DFT results

When a nearest-neighbor v_O–Al_Hf pair in monoclinic hafnium dioxide (charge 0, spin 1/2, on the O site with 3 Hf at a mean 2.08 Å, about C1 symmetry, nucleus: O with 1 Al at 1.91 Å and 2 Hf at 2.03 to 2.05 Å, 3.69 Å from the atom with the most spin) is calculated with HSE06, the ¹⁷O isotropic hyperfine coupling constant is -15.3 MHz, the axial component of the ¹⁷O hyperfine tensor, (A∥ − A_iso)/2 is -2.64 MHz, the nuclear quadrupole coupling constant of ¹⁷O is 0.66 MHz, the η_Q is 0.89, the Voronoi atomic spin population ρ is 0.040 electrons and the s-projected spin magnetization within the atom's PAW sphere is 0.002 electrons.
When a nearest-neighbor H_i–B_Si pair in α-quartz silicon dioxide (charge -1, spin 1/2, about C1 symmetry, nucleus: O with 2 Si at 1.60 to 1.63 Å, 2.35 Å from the atom with the most spin) is calculated with PBEsol on HSE06 geometries (remark: this charge is never the stable one), the ¹⁷O isotropic hyperfine coupling constant is -29.2 MHz, the axial component of the ¹⁷O hyperfine tensor, (A∥ − A_iso)/2 is -4.21 MHz, the nuclear quadrupole coupling constant of ¹⁷O is -5.40 MHz and the Voronoi atomic spin population ρ is 0.027 electrons.
We ran PBEsol on HSE06 geometries on F on O's site next to interstitial H in alpha-Al2O3 in R-3c (charge +1, spin 1/2, about C1 symmetry, nucleus: O with 4 Al at 1.86 to 2.00 Å and 1 H at 2.00 Å, 2.0 Å from the atom with the most spin) (remark: this charge is never the stable one) and found that its ¹⁷O isotropic hyperfine coupling constant is -45.0 MHz, its axial component of the ¹⁷O hyperfine tensor, (A∥ − A_iso)/2 is -12.4 MHz, its nuclear quadrupole coupling constant of ¹⁷O is 2.03 MHz and its Voronoi atomic spin population ρ is 0.072 electrons.